Computed values

r2SCAN + SOC gives zinc-blende AlP (F-43m) a S_undoped(900 K) with DOS scattering of -891 μV/K. r2SCAN + SOC gives Sr3In2O6 (I4/mmm) a S_undoped(900 K) with DOS scattering of -774 μV/K.